First-principles data

Experiment gives SrF2 (Fm-3m) a static permittivity of 6.6. When SrF2 (space group Pnma) is calculated with PBEsol, the static dielectric constant is 10.7.
When ordered Sn$_{0.25}$Ge$_{0.25}$Si$_{0.5}$O$_2$ (space group Immm, no. 71) (under 12 GPa) is calculated with PBEsol, the static dielectric constant is 12.2.